First-principles data

* Ti2AlN (space group P63/mmc, no. 194), migration of the Au interstitial: r2SCAN meta-GGA Au magnetic moment at the saddle point 0 μ_B, relaxation volume at the saddle point 16.3 Å³, shortest Au-Al interatomic distance at the saddle point 2.31 angstrom, shortest Au-Ti interatomic distance at the saddle point 2.68 angstrom